Simulation summary

Ti4Zr (110) surface in No. 87, 13.9 Å thick by HSE06 => WF 3.4 eV
Pd3Ta (100) surface in No. 59, 11.3 Å thick by HISS => WF 4.7 eV
Au2Ni (001) surface in No. 12, 6.7 Å thick by HSE06 (remark: doubtful) => WF 4.7 eV
AlY3N (110) surface in No. 63, 10.2 Å thick by r²SCAN => WF 2.8 eV
Ir3Se2Te4 (110) surface in No. 12, 7.7 Å thick by PBEsol => WF 5.0 eV
Ni3InAl2, (110) film, about 8 Å thick (on the ordered crystal's own axes) by LDA => WF 4.9 eV
GaAgLa6 (100) surface in No. 139, 8.0 Å thick by HSEsol => WF 2.9 eV
Sc2Sb, (101)-oriented film, t ≈ 7 Å, outermost Sc atoms replaced with Y by HSE06 => WF 3.1 eV